Calculated properties

With LAK on r2SCAN geometries, we obtain for an O atom (bonded to 2 In and 2 Zn; 2.66 Å from the defect) at interstitial H (charge -1; as H on metal; nearest metals Zn at 1.7 Å, Zn at 1.9 Å, Zn at 2.5 Å, Zn at 2.8 Å and Zn at 3.1 Å) in a-In–Ga–Zn–O with cation ratio In:Ga:Zn = 2:1:3 (remark: such values missed their lab check; a learned potential made the glass; usually not the lowest form at this charge; includes a lasting rearrangement of the glass) a nuclear quadrupole coupling constant C_Q of ¹⁷O of -1.85 MHz.
With HSE06 on r2SCAN geometries, we obtain for an O atom (bonded to 4 In; 2.81 Å from the defect) at an O vacancy (charge +2; the missing O was bonded to 4 In; nearest metals In at 1.8 Å, In at 2.3 Å, In at 2.5 Å, In at 2.8 Å and Ga at 3.5 Å) in amorphous In-Ga oxide (In:Ga = 2:1) (remark: such values missed their lab check; a learned potential made the glass; includes a lasting rearrangement of the glass) a nuclear quadrupole coupling constant C_Q of ¹⁷O of 4.35 MHz.
With HSE06 on r2SCAN geometries, we obtain for an O atom (bonded to 4 In at 2.08 to 2.29 Å) in amorphous In-Zn oxide (In:Zn = 2:1) (defect-free, quenched sample 3) (remark: such values missed their lab check; a learned potential made the glass) a nuclear quadrupole coupling constant C_Q of ¹⁷O of 2.85 MHz.
With r²SCAN, we obtain for an O atom (bonded to 2 Ga and 1 Zn; 3.68 Å from the defect) at interstitial H (charge +1; as a hydroxyl; nearest metals Ga at 2.5 Å, Zn at 2.6 Å, Ga at 3.2 Å, Zn at 3.3 Å and Ga at 3.3 Å) in amorphous Ga-Zn-O with Ga:Zn = 2:1 (remark: such values missed their lab check; a learned potential made the glass; includes a lasting rearrangement of the glass) a nuclear quadrupole coupling constant C_Q of ¹⁷O of 5.54 MHz and an electric field gradient asymmetry parameter of 0.68.
With LAK on r2SCAN geometries, we obtain for an O atom (bonded to 2 Ga; 2.80 Å from the defect) at an O vacancy with one H 2.2 Å away (charge -1; as H on metal; the missing O was bonded to 1 Ga and 3 Zn; the metals nearest to the vacant site are Ga at 1.5 Å, Zn at 1.7 Å, Zn at 1.8 Å, Zn at 2.0 Å and Ga at 3.3 Å) in amorphous Ga-Zn-O with Ga:Zn = 1:1 (remark: such values missed their lab check; a learned potential made the glass; metals trap two of the electrons; the sign means little, as η is near 1) a nuclear quadrupole coupling constant C_Q of ¹⁷O of 3.92 MHz.
Calculations on an O atom (bonded to 2 In and 2 Zn; 2.60 Å from the defect) at interstitial H (charge -1; as H on metal; nearest metals In at 1.8 Å, In at 1.9 Å, Zn at 2.9 Å, Zn at 3.0 Å and Zn at 3.2 Å) in amorphous In-Zn oxide (In:Zn = 1:1) with r²SCAN (remark: such values missed their lab check; a learned potential made the glass; usually not the lowest form at this charge) yield a nuclear quadrupole coupling constant C_Q of ¹⁷O of 1.58 MHz and an electric field gradient asymmetry parameter of 0.19.
Calculations on an O atom (bonded to 4 Ga; 2.90 Å from the defect) at an O vacancy (charge +2; the missing O was bonded to 3 Ga; nearest metals Ga at 1.6 Å, Ga at 2.1 Å, Ga at 2.2 Å, Ga at 3.1 Å and Ga at 3.3 Å) in amorphous Ga<sub>2</sub>O<sub>3</sub> with LAK on r2SCAN geometries (remark: such values missed their lab check; a learned potential made the glass; includes a lasting rearrangement of the glass) yield a nuclear quadrupole coupling constant C_Q of ¹⁷O of 1.61 MHz.
Calculations on an O atom (bonded to 4 Zn; 3.66 Å from the defect) at interstitial H (charge +1; as a hydroxyl; nearest metals Zn at 2.4 Å, Zn at 2.4 Å, Zn at 2.6 Å, In at 2.6 Å and In at 2.9 Å) in amorphous In-Zn oxide (In:Zn = 1:3) with r²SCAN (remark: such values missed their lab check; a learned potential made the glass) yield a nuclear quadrupole coupling constant C_Q of ¹⁷O of -2.13 MHz and an electric field gradient asymmetry parameter of 0.80.
With r²SCAN, we obtain for an O atom (bonded to 1 In and 2 Ga at 1.88 to 2.08 Å) in amorphous In-Ga-O with In:Ga = 1:2 (quenched sample no. 3, free of defects) (remark: such values missed their lab check; a learned potential made the glass) a nuclear quadrupole coupling constant C_Q of ¹⁷O of 4.70 MHz and an electric field gradient asymmetry parameter of 0.43.
With r²SCAN, we obtain for an O atom (bonded to 1 In, 1 Ga and 1 Zn; 3.31 Å from the defect) at an O vacancy holding one H (charge +1; as H on metal; the missing O was bonded to 1 In, 1 Ga and 1 Zn; nearest metals Ga at 1.9 Å, In at 2.2 Å, Zn at 2.2 Å, Ga at 3.4 Å and Ga at 3.6 Å) in amorphous In-Ga-Zn oxide (In:Ga:Zn = 1:4:1) (remark: such values missed their lab check; a learned potential made the glass) a nuclear quadrupole coupling constant C_Q of ¹⁷O of 6.05 MHz and an electric field gradient asymmetry parameter of 0.18.
With HSE06 on r2SCAN geometries, we obtain for an O atom (bonded to 2 Ga and 2 Zn; 3.17 Å from the defect) at an O vacancy with one H 2.1 Å away (charge -1; as H on metal; the missing O was bonded to 1 Ga and 3 Zn; the metals nearest to the vacant site are Ga at 1.7 Å, Zn at 1.8 Å, Zn at 2.0 Å, Zn at 2.6 Å and Zn at 2.7 Å) in InGaZnO<sub>4</sub> (amorphous, quench rate = 270 K/ps) (remark: such values missed their lab check; a learned potential made the glass; it may ionize in a larger cell; metals trap two of the electrons, and in HSE06 such forms are almost never as stable as charge +1; includes a lasting rearrangement of the glass) a nuclear quadrupole coupling constant C_Q of ¹⁷O of 3.35 MHz.
Calculations on an O atom (bonded to 1 In, 1 Ga and 1 Zn; to 2 In, 1 Ga and 1 Zn without the defect; 2.66 Å from the defect) at an O vacancy holding one H (charge -1; as H on metal; the missing O was bonded to 3 In; nearest metals In at 1.4 Å, In at 2.2 Å, In at 2.6 Å, In at 3.6 Å and Ga at 3.8 Å) in amorphous In-Ga-Zn oxide (In:Ga:Zn = 4:1:1) with HSE06 on r2SCAN geometries (remark: such values missed their lab check; a learned potential made the glass; metals trap two of the electrons, and in HSE06 such forms are almost never as stable as charge +1; includes a lasting rearrangement of the glass) yield a nuclear quadrupole coupling constant C_Q of ¹⁷O of 5.20 MHz.
With r²SCAN, we obtain for an O atom (bonded to 4 Zn; 3.85 Å from the defect) at an O vacancy holding one H (charge -1; as H on metal; the missing O was bonded to 1 Ga and 3 Zn; nearest metals Zn at 1.6 Å, Zn at 2.2 Å, Zn at 2.2 Å, Ga at 2.3 Å and Zn at 3.3 Å) in amorphous Ga-Zn-O with Ga:Zn = 1:5 (remark: such values missed their lab check; a learned potential made the glass; it may ionize in a larger cell; metals trap two of the electrons, and in HSE06 such forms are almost never as stable as charge +1; the sign means little, as η is near 1) a nuclear quadrupole coupling constant C_Q of ¹⁷O of -1.76 MHz and an electric field gradient asymmetry parameter of 0.96.
With r²SCAN, we obtain for an O atom (bonded to 3 In; 3.39 Å from the defect) at interstitial H (charge -1; as a hydroxyl; nearest metals Ga at 2.3 Å, Ga at 2.6 Å, In at 2.6 Å, Ga at 2.7 Å and In at 2.7 Å) in amorphous In-Ga oxide (In:Ga = 1:1) (remark: such values missed their lab check; a learned potential made the glass; metals trap two of the electrons, and in HSE06 such forms are almost never as stable as charge +1; includes a lasting rearrangement of the glass) a nuclear quadrupole coupling constant C_Q of ¹⁷O of 4.80 MHz and an electric field gradient asymmetry parameter of 0.40.
Calculations on an O atom (bonded to 2 In and 2 Zn; 2.66 Å from the defect) at an O vacancy holding two H (charge 0; as two H on metals; the missing O was bonded to 2 In, 1 Ga and 1 Zn; nearest metals Zn at 1.7 Å, Ga at 2.0 Å, In at 2.8 Å, In at 2.8 Å and In at 3.2 Å) in a-In–Ga–Zn–O with cation ratio In:Ga:Zn = 3:2:1 with HSE06 on r2SCAN geometries (remark: such values missed their lab check; a learned potential made the glass; includes a lasting rearrangement of the glass) yield a nuclear quadrupole coupling constant C_Q of ¹⁷O of -2.39 MHz.
Calculations on an O atom (bonded to 4 In; 3.54 Å from the defect) at interstitial H (charge -1; as a hydroxyl; nearest metals In at 2.5 Å, In at 2.6 Å, In at 2.6 Å, Ga at 2.7 Å and Zn at 3.0 Å) in a-In–Ga–Zn–O with cation ratio In:Ga:Zn = 5:1:3 with LAK on r2SCAN geometries (remark: such values missed their lab check; a learned potential made the glass; it may ionize in a larger cell; metals trap two of the electrons, and in HSE06 such forms are almost never as stable as charge +1) yield a nuclear quadrupole coupling constant C_Q of ¹⁷O of 2.98 MHz.
With r²SCAN, we obtain for an O atom (bonded to 3 Ga; 3.61 Å from the defect) at an O vacancy with one H 2.0 Å away (charge -1; as H on metal; the missing O was bonded to 3 Ga; the metals nearest to the vacant site are Ga at 1.2 Å, Ga at 1.5 Å, Ga at 2.9 Å, Ga at 3.3 Å and Ga at 3.5 Å) in amorphous Ga-Zn-O with Ga:Zn = 5:1 (remark: such values missed their lab check; a learned potential made the glass; metals trap two of the electrons; includes a lasting rearrangement of the glass) a nuclear quadrupole coupling constant C_Q of ¹⁷O of 5.12 MHz and an electric field gradient asymmetry parameter of 0.78.
With HSE06 on r2SCAN geometries, we obtain for an O atom (bonded to 2 In and 1 Ga; 3.89 Å from the defect) at interstitial H (charge +1; as a hydroxyl; nearest metals Ga at 2.4 Å, Ga at 2.5 Å, Ga at 2.6 Å, Ga at 2.8 Å and Ga at 3.1 Å) in amorphous In-Ga-O with In:Ga = 1:5 (remark: such values missed their lab check; a learned potential made the glass; includes a lasting rearrangement of the glass) a nuclear quadrupole coupling constant C_Q of ¹⁷O of 5.28 MHz.
Calculations on an O atom (bonded to 3 In and 1 Zn; 2.94 Å from the defect) at an O vacancy holding one H (charge -1; as H on metal; the missing O was bonded to 1 In, 1 Ga and 2 Zn; nearest metals Zn at 1.6 Å, Ga at 1.7 Å, Zn at 2.0 Å, In at 2.6 Å and Zn at 3.2 Å) in a-In–Ga–Zn–O with cation ratio In:Ga:Zn = 4:2:3 with HSE06 on r2SCAN geometries (remark: such values missed their lab check; a learned potential made the glass; it may ionize in a larger cell; metals trap two of the electrons, and in HSE06 such forms are almost never as stable as charge +1) yield a nuclear quadrupole coupling constant C_Q of ¹⁷O of 2.39 MHz.
Calculations on an O atom (bonded to 1 In and 3 Zn at 1.98 to 2.16 Å) in a-In–Ga–Zn–O with cation ratio In:Ga:Zn = 1:1:4 (quenched sample no. 6, free of defects) with HSE06 on r2SCAN geometries (remark: such values missed their lab check; a learned potential made the glass) yield a nuclear quadrupole coupling constant C_Q of ¹⁷O of -2.10 MHz.
With r²SCAN, we obtain for an O atom (bonded to 2 In and 2 Zn; 2.90 Å from the defect) at an O vacancy holding one H (charge +1; as H on metal; the missing O was bonded to 2 In and 2 Zn; nearest metals Zn at 1.7 Å, In at 2.2 Å, In at 2.5 Å, Zn at 2.7 Å and Ga at 3.2 Å) in amorphous In-Ga-Zn oxide (In:Ga:Zn = 1:1:2) (remark: such values missed their lab check; a learned potential made the glass) a nuclear quadrupole coupling constant C_Q of ¹⁷O of 2.41 MHz and an electric field gradient asymmetry parameter of 0.72.
Calculations on an O atom (bonded to 1 In, 1 Ga and 1 Zn; 2.63 Å from the defect) at an O vacancy with one H 2.6 Å away (charge -1; as H on metal; the missing O was bonded to 3 In; the metals nearest to the vacant site are In at 1.5 Å, In at 2.0 Å, In at 2.3 Å, Ga at 3.1 Å and Zn at 3.2 Å) in a-In–Ga–Zn–O with cation ratio In:Ga:Zn = 2:3:1 with HSE06 on r2SCAN geometries (remark: such values missed their lab check; a learned potential made the glass; metals trap two of the electrons, and in HSE06 such forms are almost never as stable as charge +1) yield a nuclear quadrupole coupling constant C_Q of ¹⁷O of 5.81 MHz.
With LAK on r2SCAN geometries, we obtain for an O atom (bonded to 3 In; to 4 In without the defect; 2.89 Å from the defect) at an O vacancy holding two H (charge 0; as two H on metals; the missing O was bonded to 2 In and 1 Zn; nearest metals Zn at 1.9 Å, In at 2.2 Å, In at 2.4 Å, Zn at 3.2 Å and In at 3.4 Å) in amorphous In-Zn-O with In:Zn = 5:1 (remark: such values missed their lab check; a learned potential made the glass; the structure isn't a minimum in HSE06) a nuclear quadrupole coupling constant C_Q of ¹⁷O of 3.91 MHz.
Calculations on an O atom (bonded to 2 In, 1 Ga and 1 Zn; to 1 In, 1 Ga and 1 Zn without the defect; 3.95 Å from the defect) at an O vacancy (charge +2; the missing O was bonded to 1 In, 1 Ga and 1 Zn; nearest metals Ga at 1.9 Å, Zn at 2.1 Å, In at 3.0 Å, In at 3.1 Å and In at 3.4 Å) in amorphous In-Ga-Zn oxide (In:Ga:Zn = 1:2:1) with r²SCAN (remark: such values missed their lab check; a learned potential made the glass; the structure isn't a minimum in HSE06; includes a lasting rearrangement of the glass) yield a nuclear quadrupole coupling constant C_Q of ¹⁷O of 3.47 MHz and an electric field gradient asymmetry parameter of 0.52.
Calculations on an O atom (bonded to 3 In and 1 Ga; 2.71 Å from the defect) at an O vacancy holding two H (charge +2; as one H on metal and a hydroxyl; the missing O was bonded to 4 In; nearest metals In at 2.2 Å, In at 2.2 Å, In at 2.2 Å, In at 2.7 Å and In at 3.8 Å) in amorphous In-Ga-O with In:Ga = 3:1 with HSE06 on r2SCAN geometries (remark: such values missed their lab check; a learned potential made the glass) yield a nuclear quadrupole coupling constant C_Q of ¹⁷O of 2.80 MHz.
Calculations on an O atom (bonded to 4 In; 3.77 Å from the defect) at an O vacancy holding two H (charge +2; as one H on metal and a hydroxyl; the missing O was bonded to 4 In; nearest metals In at 2.1 Å, In at 2.1 Å, In at 2.4 Å, In at 2.6 Å and In at 3.5 Å) in amorphous In<sub>2</sub>O<sub>3</sub> with HSE06 on r2SCAN geometries (remark: such values missed their lab check; a learned potential made the glass) yield a nuclear quadrupole coupling constant C_Q of ¹⁷O of 5.50 MHz.
With HSE06 on r2SCAN geometries, we obtain for an O atom (bonded to 3 In and 1 Zn; to 4 In without the defect; 2.90 Å from the defect) at an O vacancy holding one H (charge -1; as H on metal; the missing O was bonded to 4 In; nearest metals In at 2.0 Å, In at 2.4 Å, Zn at 2.6 Å, In at 2.8 Å and In at 2.8 Å) in a-In–Ga–Zn–O with cation ratio In:Ga:Zn = 10:1:1 (remark: such values missed their lab check; a learned potential made the glass; it may ionize in a larger cell; metals trap two of the electrons, and in HSE06 such forms are almost never as stable as charge +1; includes a lasting rearrangement of the glass) a nuclear quadrupole coupling constant C_Q of ¹⁷O of 2.84 MHz.
Calculations on an O atom (bonded to 2 In and 2 Zn; 2.23 Å from the defect) at an O vacancy (charge +2; the missing O was bonded to 5 Zn; nearest metals Zn at 2.0 Å, Zn at 2.1 Å, Zn at 2.1 Å, Zn at 2.5 Å and Zn at 2.5 Å) in amorphous In-Zn-O with In:Zn = 1:2 with HSE06 on r2SCAN geometries (remark: such values missed their lab check; a learned potential made the glass; includes a lasting rearrangement of the glass) yield a nuclear quadrupole coupling constant C_Q of ¹⁷O of 2.69 MHz.
Calculations on an O atom (neighbours Ga at 1.80 Å (which has 4 O), Zn at 1.92 Å (4 O), Zn at 1.94 Å (2 O); 3.05 Å from the defect) at an O vacancy holding one H (charge -1; as H on metal; the missing O was bonded to 1 Ga and 3 Zn; nearest metals Zn at 1.5 Å, Ga at 1.7 Å, Zn at 2.0 Å, Zn at 2.3 Å and Ga at 3.5 Å) in amorphous In-Ga-Zn oxide (In:Ga:Zn = 1:3:6) with r²SCAN (remark: such values missed their lab check; a learned potential made the glass; metals trap two of the electrons, and in HSE06 such forms are almost never as stable as charge +1) yield a nuclear quadrupole coupling constant C_Q of ¹⁷O of 4.54 MHz and an electric field gradient asymmetry parameter of 0.60.
With r²SCAN, we obtain for an O atom (bonded to 3 In and 1 Ga; 3.99 Å from the defect) at an O vacancy (charge +2; the missing O was bonded to 2 In and 1 Ga; nearest metals Ga at 1.8 Å, In at 2.0 Å, In at 2.5 Å, In at 3.4 Å and Zn at 3.5 Å) in amorphous In-Ga-Zn oxide (In:Ga:Zn = 3:1:1) (remark: such values missed their lab check; a learned potential made the glass; includes a lasting rearrangement of the glass) a nuclear quadrupole coupling constant C_Q of ¹⁷O of -1.66 MHz and an electric field gradient asymmetry parameter of 0.44.
With HSE06 on r2SCAN geometries, we obtain for an O atom (bonded to 1 In and 2 Zn; 2.84 Å from the defect) at an O vacancy with one H 2.7 Å away (charge -1; as H on metal; the missing O was bonded to 1 In and 3 Zn; the metals nearest to the vacant site are Zn at 1.6 Å, Zn at 1.8 Å, In at 2.0 Å, Zn at 2.2 Å and Zn at 3.1 Å) in a-In–Ga–Zn–O with cation ratio In:Ga:Zn = 5:1:6 (remark: such values missed their lab check; a learned potential made the glass; it may ionize in a larger cell; metals trap two of the electrons, and in HSE06 such forms are almost never as stable as charge +1) a nuclear quadrupole coupling constant C_Q of ¹⁷O of -3.52 MHz.
Calculations on an O atom (bonded to 2 In and 2 Zn; 3.45 Å from the defect) at interstitial H (charge -1; as a hydroxyl; nearest metals Ga at 2.6 Å, In at 2.7 Å, In at 2.7 Å, Zn at 2.8 Å and Zn at 2.8 Å) in a-In–Ga–Zn–O with cation ratio In:Ga:Zn = 3:1:2 with HSE06 on r2SCAN geometries (remark: such values missed their lab check; a learned potential made the glass; metals trap two of the electrons, and in HSE06 such forms are almost never as stable as charge +1; includes a lasting rearrangement of the glass; the sign means little, as η is near 1) yield a nuclear quadrupole coupling constant C_Q of ¹⁷O of -2.83 MHz.